First-principles data

a shorted capacitor of wurtzite Al0.86B0.14N (0001) between N-ended TaN(111) electrodes, 8 cation planes thick, ordered alloy with zigzag chains of the rarer cation, rock-salt TaN strained to fit the film, single domain | r²SCAN+rVV10 (remark: not checked against measurements) | lower principal misfit strain in the electrode fitted to the film (+ tensile, − compressive): -2.4 % | principal strain ε_max of the electrode constrained to the film lattice (negative if compressive): -2.1 %
shorted metal-ferroelectric-metal structure of Pca2_1 Hf0.5Zr0.5O2(001) with N-terminated TiN(111) as top and bottom electrodes, 10 cation planes thick, ordered alloy, rock-salt TiN strained to fit the film, abrupt single-domain model, polarization counted from cubic fluorite | r²SCAN+rVV10 (remark: not checked against measurements) | lower principal misfit strain in the electrode fitted to the film (+ tensile, − compressive): 1.2 % | principal strain ε_max of the electrode constrained to the film lattice (negative if compressive): 1.4 %